DFT results

| formula | space group | method | E(VB) − E(VB−1) [eV] |
|---|---|---|---|
| FrCeAgS₃ | Cmcm | r²SCAN+rVV10 | 0.00 |